r2SCAN+rVV10 predicts that Ga(010) on C-ended WC(0001) (tungsten carbide structure) has a work of separation of 3.60 J/m² and a spacing of 1.20 Å.

r2SCAN+rVV10 predicts that Al(111) grown on CdP2(110), lattice match 3 (remark: this method failed a lab check: work of separation) has a work of separation of 0.878 J/m².

r2SCAN+rVV10 gives tetragonal MoO2(001) grown on SnO2(100), lattice match 3 (remark: this method failed a lab check: work of separation) a work of separation of 1.93 J/m².

r2SCAN+rVV10 gives Im-3m Li(110) on Fm-3m Fe3Al(100), fit 4 a work of separation of 2.27 J/m², a shortest distance across of 2.65 Å and a contact potential of -0.744 eV.

r2SCAN+rVV10 gives CdF2(110) grown on AlN(11-20) a work of separation of 2.09 J/m², a shortest distance across of 1.74 Å and an interface dipole of -0.0216 eV.

r2SCAN+rVV10 predicts that Th(111) grown on ThTe(111) has a work of separation of 1.62 J/m², a shortest distance across of 3.07 Å and a contact potential of 0.201 eV.

r2SCAN+rVV10 predicts that PtS(101) grown on Cs2TeBr6(100) has a work of separation of 0.395 J/m², a shortest distance across of 2.58 Å and an interface dipole of 2.04 eV.

r2SCAN+rVV10 gives Im-3m Na(110) on Im-3m Fe(110), fit 2 a work of separation of 1.53 J/m², a shortest distance across of 2.82 Å and a contact potential of -2.16 eV.